Compound, System, Theory, Remark, Position of the vertical +1 → 0 level above the top of the valence band of Si₀.₅Ge₀.₅ [eV], "Mass-weighted atomic displacement on charge capture or emission, ΔQ (+1/0) [amu^½ Å]"
a Si vacancy near the interface of HfO2/SiO2 on Si0.5Ge0.5(001) strained to Si, "7.4 Å into the Si0.5Ge0.5 from interface 1, the upper (001) face of Si0.5Ge0.5 against SiO2, at a site bonded to 4 Si", HSE06 hybrid DFT, one site in one model; one charge is only metastable; the defect moves or rebonds away from this site; a nearby site is lower; a lower state of another sort isn't counted; its rebonding leaves an atom further out short of a bond; not converged with the cell's size; this method missed its lab check; includes rebonding, 0.07, 25.4